DFT results

- Tl2Te5 (C2/c): rVV10 DOS near EF (about ±0.4 eV) 0.413 states/eV per atom
- Ga2Sb4P5As (P3m1), constrained to the Ga2Al4P5As lattice: DFT-r2SCAN DOS near EF (about ±0.4 eV) 0.391 states/eV per atom
- VAu2 (Cmcm): BEEF-vdW DOS near EF (about ±0.4 eV) 0.885 states/eV per atom, maximum site-projected spin moment 2.015 μ_B
- ScAl2B5N8 (P3m1): rVV10 DOS near EF (about ±0.4 eV) 0.110 states/eV per atom
- RuSi2 (Pnnm), on the lattice of CoSi2: DFT-PBEsol DOS near EF (about ±0.4 eV) 0.533 states/eV per atom
- nickel metavanadate (NiV2O6) (Cmmm), constrained to the NiTa2O6 lattice: DFT-PBEsol DOS near EF (about ±0.4 eV) 0.406 states/eV per atom, spin polarization near the Fermi level -20.70 %, maximum site-projected spin moment 1.419 μ_B
- ScICl (P1), +1.5% biaxial strain in the (001) plane, other dimensions held: rev-vdW-DF2 (remark: doubtful: the average over energy may be far from the value at the Fermi level itself, and can even change the other way) DOS near EF (about ±0.4 eV) 0.736 states/eV per atom
- TaV2Ni6Cd3 (Cmmm): DFT-PBEsol DOS near EF (about ±0.4 eV) 0.816 states/eV per atom, polycrystalline shear modulus in the Voigt-Reuss-Hill approximation 57.70 GPa, isotropic Young's modulus in the Voigt–Reuss–Hill (VRH) scheme 155.2 GPa, Poisson's ratio (Hill) 0.345, polycrystalline longitudinal elastic wave velocity vl 4.928 km/s, polycrystalline shear wave velocity 2.395 km/s
- Cs2MoI3Br3 (P-3m1), +2% biaxial strain parallel to (0001), zero out-of-plane strain: DFT-PBEsol DOS near EF (about ±0.4 eV) 0.427 states/eV per atom, spin polarization near the Fermi level 91.65 %, maximum site-projected spin moment 1.635 μ_B, energy relative to the unstrained structure 2.865 meV/atom, avg. in-plane stress (+ = tension) 0.596 GPa
- Ba2Ir2Al7Tl (P2/m): r2SCAN+D3(BJ) (remark: doubtful) DOS near EF (about ±0.4 eV) 0.312 states/eV per atom
- cadmium tin phosphide (CdSnP2) (Amm2): DFT-r2SCAN DOS near EF (about ±0.4 eV) 0.125 states/eV per atom, configurational energy (I-42d ordering taken as zero) 82.12 meV/atom
- HfMo3Cr2N6 (P3m1): SG4 DOS near EF (about ±0.4 eV) 0.574 states/eV per atom
- NbWMn4 (P-3m1): vdW-DF3-opt1 DOS near EF (about ±0.4 eV) 1.374 states/eV per atom
- CrRh2Pb (I4/mmm), constrained to the CrRh2Sn lattice: MS0 DOS near EF (about ±0.4 eV) 0.364 states/eV per atom, maximum site-projected spin moment 2.934 μ_B
- NaHg (R-3m), at 4 GPa: DFT (LDA) (remark: doubtful: the average over energy may be far from the value at the Fermi level itself, and can even change the other way) DOS near EF (about ±0.4 eV) 0.368 states/eV per atom
- Cu2PdAuSn2 (P4/nmm): DFT (LDA) DOS near EF (about ±0.4 eV) 0.344 states/eV per atom
- Hf3TaSiGe (Aem2): TPSS DOS near EF (about ±0.4 eV) 0.413 states/eV per atom
- NpPd3 (Pm-3m): DFT-HSE06 DOS near EF (about ±0.4 eV) 0.414 states/eV per atom, maximum site-projected spin moment 3.123 μ_B [measured: ordered moment 2 μB (for Np, 4.2 K)]
- Sc4Mn2Fe2Si3Ge (Pm), +3% biaxial strain in the (010) plane, other dimensions held: HSE12 DOS near EF (about ±0.4 eV) 0.254 states/eV per atom, spin polarization near the Fermi level -53.58 %, maximum site-projected spin moment 4.138 μ_B
- GeSSe (Pm): rev-vdW-DF2 DOS near EF (about ±0.4 eV) 0.248 states/eV per atom
- tungsten disilicide (WSi2) (Pnma), biaxially strained by +0.8% in the (001) plane: DFT-PBEsol DOS near EF (about ±0.4 eV) 0.105 states/eV per atom, energy relative to the unstrained structure 2.472 meV/atom, avg. in-plane stress (+ = tension) 3.484 GPa
- MgIr2O6 (P-421m): DFT (LDA) DOS near EF (about ±0.4 eV) 0.585 states/eV per atom
- Hf6Co4Cu5Au (Amm2), at 16 GPa: OFR2 DOS near EF (about ±0.4 eV) 0.687 states/eV per atom
- TaPt3Se8 (C2/m): HSE03 DOS near EF (about ±0.4 eV) 0.222 states/eV per atom
- In2PAs (P-3m1): DFT-PBEsol DOS near EF (about ±0.4 eV) 0.398 states/eV per atom
- HfTaTeSSe2 (Pm), +1.2% biaxial strain in the (001) plane: MVS DOS near EF (about ±0.4 eV) 0.432 states/eV per atom
- Ni3P (I-4), +2.4% uniaxial strain along [001]: MS2 DOS near EF (about ±0.4 eV) 0.632 states/eV per atom
- W2CrTe4Se2 (P3m1), FM state: vdW-DF-cx DOS near EF (about ±0.4 eV) 0.310 states/eV per atom, spin polarization near the Fermi level 46.01 %, maximum site-projected spin moment 2.443 μ_B
- GdCu2O4 (I41/a): DFT-HSE06 DOS near EF (about ±0.4 eV) 0.126 states/eV per atom, spin polarization near the Fermi level 100 %, maximum site-projected spin moment 6.971 μ_B
- Co4Pd4Pt5 (I4/m): DFT-PBEsol DOS near EF (about ±0.4 eV) 1.158 states/eV per atom, spin polarization near the Fermi level -45.51 %, maximum site-projected spin moment 1.969 μ_B
- Y2FeC (Immm), no spin: DFT-r2SCAN DOS near EF (about ±0.4 eV) 0.791 states/eV per atom, total energy with respect to the ferromagnetically initialised solution 350.4 meV per Fe atom
- Sc3Ag3VTe8 (R-3m): PBEsol+SOC DOS near EF (about ±0.4 eV) 0.409 states/eV per atom, maximum site-projected spin moment 1.756 μ_B, maximum on-site orbital magnetic moment (absolute value) 0.037 μ_B